| Crystal | System | Functional | Remark | Thermochemical onset at 0 K [eV] |
|---|---|---|---|---|
| EI fragmentation of gaseous B(CO) to B⁺ (B(CO) + e⁻ → B⁺ + CO + 2e⁻) | - | CCSD(T)//ωB97X-D3(BJ) | not checked against measurements | 8.98 |
| P⁻ + NH₂ channel in DEA to P(NH₂) in the gas phase | - | r2SCAN-D4//ωB97X-D3(BJ) | not checked against measurements; a ground state's spin is unsure | 2.34 |
| the gas-phase dissociative ionization e⁻ + RuF2Cl → RuFCl + F⁺ + 2 e⁻ | - | PBE0-D3(BJ)//ωB97X-D3(BJ) | not checked against measurements | 20.79 |
| capture of a free electron by vapor-phase C₂HF₅ with dissociation to CF₃⁻ + CHF₂ | parent molecule: pentafluoroethane | r2SCAN-D4//ωB97X-D3(BJ) | not checked against measurements | 2.21 |